[r2SCAN meta-GGA] Al migration along the Ti-terminated Rh(111)/TiN(111) coincidence interface, matched at 16:13 surface cells, rotated by 13.9°, TiN strained by -0.4% and -0.4% (remark: this method missed its lab check; an idealized interface; metastable, as the host can rebuild around the defect): migration barrier of the pair of substitutional Al and a vacancy on Rh sites (along [-101]) = 1.80 eV, migration barrier of the pair of substitutional Al and a vacancy on Rh sites (along [1-21]) = 1.80 eV